Simulation summary

formula & system & theory & remark & result \\
\hline
S_Ru in Ru(10-10) (site depth 3.0 Å) & - & r2SCAN+rVV10 on rescaled rev-vdW-DF2 geometries & the same calculation in rev-vdW-DF2 missed its lab check on pure metals & E_sub (S from H₂S(g) − H₂(g), Ru to Ru(s)) 2.11 eV; seg. energy (ref. like site at depth 4.6 Å, negative favors this site) -0.01 eV \\
As in place of one Si atom 0.6 Å below the Co/Si-terminated CoSi(100) surface & - & BEEF-vdW on rescaled rev-vdW-DF2 geometries & the same calculation in rev-vdW-DF2 missed its lab check on pure metals; the clean slab may be magnetic & As-on-Si defect formation energy E_f (chemical potentials: gas-phase AsH₃ − 3/2 H₂ for As, elemental solid for Si) -0.10 eV \\
Ti_Mo in Mo(100) (site depth 4.6 Å) & - & RPBE on rescaled rev-vdW-DF2 geometries & the same calculation in rev-vdW-DF2 missed its lab check on pure metals & substitutional energy of Ti at the Mo site (μ_Ti and μ_Mo from the pure solids) -0.51 eV \\
substitutional Ru at the Mo site 1.2 Å below the Si-terminated (10-11) surface of hexagonal MoSi₂ & - & rev-vdW-DF2 & this method missed its lab check on pure metals & substitutional energy of Ru at the Mo site (μ_Ru and μ_Mo from the pure solids) -0.34 eV; seg. energy (ref. like site at depth 4.6 Å, negative favors this site) -0.53 eV \\
Ru in place of one Si atom in the top plane of the Ru/Si-terminated CsCl-type RuSi(110) surface & - & rev-vdW-DF2 & this method missed its lab check on pure metals & substitutional energy of Ru at the Si site (μ_Ru and μ_Si from the pure solids) 2.49 eV; seg. energy (ref. like site at depth 4.2 Å, negative favors this site) -0.42 eV \\
δ-Ni₂Si(100) slab in which one Ni atom 3.8 Å below the Ni-terminated surface is replaced by Mg & axes chosen so that b < a < c & r2SCAN+rVV10 on rescaled rev-vdW-DF2 geometries & the same calculation in rev-vdW-DF2 missed its lab check on pure metals; the clean slab may be magnetic & energy to replace one nickel atom with magnesium, using solid magnesium and ferromagnetic solid nickel as reservoirs 1.65 eV \\
Ta in place of one Al atom 4.0 Å below the Al-terminated Al3Ta(110) surface & - & BEEF-vdW on rescaled rev-vdW-DF2 geometries & the same calculation in rev-vdW-DF2 missed its lab check on pure metals & substitutional energy of Ta at the Al site (μ_Ta and μ_Al from the pure solids) 0.93 eV \\
Si-terminated tetragonal WSi₂(112) with one W atom 3.1 Å below the surface replaced by Sb & - & BEEF-vdW on rescaled rev-vdW-DF2 geometries & the same calculation in rev-vdW-DF2 missed its lab check on pure metals; metastable, as a structure with a displaced host atom lies over 1 eV lower & Sb-on-W defect formation energy E_f (chemical potentials: gas-phase SbH₃ − 3/2 H₂ for Sb, elemental solid for W) 2.92 eV; seg. energy (ref. like site at depth 5.1 Å, negative favors this site) -1.00 eV \\